{"formula": "Co₂PdPtSi₂", "sg": "P4mm", "xc": "HSE", "lowest zone-center optical phonon frequency (negative if imaginary) [1/cm]": 107.5}